Task: estimate the rSCAN result for a 2D slab of TiSnSe₄.
Answer: work function Φ 5.92 eV